DFT results

## tetragonal In4BaTe7 in #127
an independent-particle absorption spectrum (r2SCAN+rVV10, shifted to HSE06's gap) results
remark: by direct transitions alone, 0.69 eV above the indirect gap
photon energy at which the absorption coefficient reaches 1 μm⁻¹: 1.18 eV

## hexagonal NdLa2Te3 in #189
r2SCAN meta-GGA results
minimum ħω_p over polarizations: 1.77 eV
middle principal plasma frequency normalised by the highest: 0.90
solar absorptivity of a planar surface: 69 %
luminous transmittance in daylight (10 nm film): 65 %
localised surface plasmon Q factor (−ε1/ε2) for 633 nm light: 0.00
reflectivity at 633 nm: 25 %